DFT results

With GGA-PBEsol, we obtain for BaSrTa2O6 in P4/mmm, No. 123 an energy of formation of -2.98 eV per atom. With LDA, we obtain for CrGaSe3 in P2_1/m, No. 11 (spins alternating (010) planes) a net moment of 0.00 μB per atom. Calculations on Ni3Co4Al in P4/mmm, No. 123 (on the lattice of Ti3Co4Al) with rev-vdW-DF2+SOC yield a net moment of 0.95 μB per atom. Calculations on ordered Al0.625Ga0.375N in C222, No. 21 (+0.75% uniaxial strain along [100]) with GGA-PBEsol yield a calculated smallest direct gap of 2.287 eV.